First-principles data

Compound, Space group, Functional, Result
I-Cu2WSe4, -, r2SCAN, calculated density 5.99 g/cm³; decomposition energy (negative if stable) -24 meV atom⁻¹; cohesive energy per atom 4.10 eV per atom
BaAu2O2, I41/amd, an optimally tuned hybrid (PBE-based), tuned short-range Fock exchange fraction α 31.6 %; Wannier function spread (tuning orbital) 1.18 Å²
NiNb2O6, Pbcn, "r2SCAN+U, with HSE06's ε∞", maximum phonon frequency ω_max at Γ (with NAC) 885 cm⁻¹
Be5Al6O14, P21, r2SCAN, incompressibility 199 GPa
HgZnSi2As3P, Pc, r2SCANh, ε(0) 13.5
Y3Mg4In7Sn4N18, P3, r2SCAN, volume 14.9 Å³/atom
BaInO3, Pm-3m, "r2SCAN, Reuss's bound at 300 K", r2SCAN Reuss-averaged bulk modulus at 300 K 107.6 GPa
Ga2SnBi2, I4/mmm, r2SCAN+rVV10, incompressibility 55 GPa
Al4Rh2O9, P6322, HSE06, formation energy -2.38 eV per atom
MnSiN2, P41212, Boltzmann equation in r2SCAN, coherence fraction κC/(κP + κC) at 300 K from r2SCAN BTE calculations 1.82 %; r2SCAN BTE mode-averaged phonon linewidth normalized by frequency at 300 K 1.09 %
BiS, P-3m1, vdW-DF-cx, formation energy -0.32 eV per atom
AlVO4, P-1, r2SCAN, formation energy -2.86 eV per atom